Computed values

Formula, Case, Method, Remark, Si 2p CLS vs. mean BE inside the Si [eV]
nitrided SiO₂ on (001) silicon, Si atom (bonded to 4 O at 1.60 to 1.65 Å; 5.8 Å into the amorphous SiO2 from the interface) in a stack, r2SCAN ΔSCF on HSE06 geometries, atoms' shifts narrowly missed their lab check; one small model of the interface; the frozen core made Si's shifts 12% too large in test molecules; includes this model's interface dipole, 4.36